DFT results

## SiF3N(CH3)2* on Si-terminated IrSi(011) (setting with b < a < c)
detailed balance with unit sticking on optB88-vdW//rev-vdW-DF2 results
remark: the same calculation in rev-vdW-DF2 missed its lab check on binding energies
log10 of the desorption rate constant in s⁻¹ (200 °C): 8.3
log10 of the desorption rate constant in s⁻¹ (300 °C): 10.0
log10 of the desorption rate constant in s⁻¹ (400 °C): 11.1

## CH3CCH on Cu(111)
detailed balance with unit sticking on rev-vdW-DF2 results
remark: this method missed its lab check on binding energies
log10 of the desorption rate constant in s⁻¹ (200 °C): 2.8
log10 of the desorption rate constant in s⁻¹ (300 °C): 5.2
log10 of the desorption rate constant in s⁻¹ (400 °C): 6.9